DFT results

At the harmonic transition-state theory on RPBE//rev-vdW-DF2 level, the reaction HCl* → Cl* + H* on Si-terminated tetragonal MoSi2(112) precovered with 3.2 CH per nm² (1.24 nm² cell) (remark: any barrier to entering the layer is left out) shows a log10 of the probability of reaction per impinging gas molecule at 300 °C, provided the layer does not block it of -2.9.
At the harmonic transition-state theory on rev-vdW-DF2 level, the surface reaction MoO2Br2_ads → MoO2Br_ads + Br_ads on Mo(110) with 10.7 × 10¹⁴ cm⁻² of preadsorbed H (cell cross-section 1.12 nm^2) (remark: this method missed its lab check on clean surfaces' barriers; the layer rearranges into a higher form than its reference, and a lower one may exist; may be too fast, as any rise to the separated fragments isn't counted) shows a log10 of the probability of reaction per impinging gas molecule at 300 °C, provided the layer does not block it of 0.0.
At the harmonic transition-state theory on RPBE//rev-vdW-DF2 level, the reaction Cu(acac)2* → Cu(CH3C(O)CHC(CH2)O)(acac)* + H* on Al-terminated θ-CuAl2(001) precovered with 15.9 Al per nm² (1.83 nm² cell, acac: acetylacetonate) (remark: may be too fast, as any rise to the separated fragments isn't counted) shows a log10 of the reactive sticking probability at 300 °C of 0.0.
According to harmonic transition-state theory on RPBE//rev-vdW-DF2, the reaction Ru(EtCp)2* → Ru(EtCp)* + (EtCp)* on Ru(0001) precovered with 7.5 NH per nm² (cell cross-section 1.59 nm^2) (remark: a lower path, on which other bonds change too, may exist; the path may rise further; only an estimate, as no saddle converged; may be too fast, as any rise to the separated fragments isn't counted) has a log10 of the probability of reaction per impinging gas molecule at 300 °C, provided the layer does not block it of -37.3.
At the harmonic transition-state theory on rev-vdW-DF2 level, splitting of chemisorbed HF into fluorine and hydrogen adatoms on Rh(111) pre-covered by fluorine at 13.9 atoms/nm² (cell cross-section 1.01 nm^2) (remark: this method missed its lab check on clean surfaces' barriers) shows a log10 of the probability of reaction per impinging gas molecule at 300 °C, provided the layer does not block it of -22.3.
At the harmonic transition-state theory on r2SCAN+rVV10//rev-vdW-DF2 level, AlH2I* dissociation to AlH2* + I* on the IrAl(110) surface exposing both Al and Ir (remark: the same calculation in rev-vdW-DF2 missed its lab check on barriers; the barrier may be far too high, as the path may not begin at the reactant's lowest pose; the saddle is mainly another motion than the bond's breaking) shows a log10 of the reactive sticking probability at 300 °C of 0.0.
According to harmonic transition-state theory on optB88-vdW//rev-vdW-DF2, the reaction HCl* → Cl* + H* on Si-terminated C54-TiSi2(111) precovered with 10.3 Cl per nm² (cell cross-section 1.36 nm^2) (remark: the same calculation in rev-vdW-DF2 missed its lab check on clean surfaces' barriers; the layer has a lower arrangement that the search missed; the surface itself rearranges; counts from the reactant's rearranged layer; may include a further rebuilding of the surface; the saddle is mainly another motion than the bond's breaking) has a log10 of the probability of reaction per impinging gas molecule at 300 °C, provided the layer does not block it of -6.6.
According to harmonic transition-state theory on RPBE//rev-vdW-DF2, the reaction Ir(C2H4)2(Cp)* → Ir(cyclo[CCHCHCHCH])(C2H4)2* + H* on Ir(211) precovered with 5.5 H per nm² (cell cross-section 1.82 nm^2) (remark: may be too fast, as any rise to the separated fragments isn't counted) has a log10 of the probability of reaction per impinging gas molecule at 300 °C, provided the layer does not block it of -18.5.
According to harmonic transition-state theory on RPBE//rev-vdW-DF2, AlCl2I* dissociation to AlClI* + Cl* on the RhAl(110) surface exposing both Al and Rh (remark: the saddle has no imaginary mode on a rigid slab) has a log10 of the reactive sticking probability at 300 °C of 0.0.
At the harmonic transition-state theory on rev-vdW-DF2 level, the reaction Al(iPr-amd)Cl2* → Al(iPr-amd)Cl* + Cl* on Al/Co-terminated CoAl(110) (iPr-amd: N,N'-diisopropylacetamidinate) (remark: this method missed its lab check on barriers) shows a log10 of the reactive sticking probability at 300 °C of 0.0.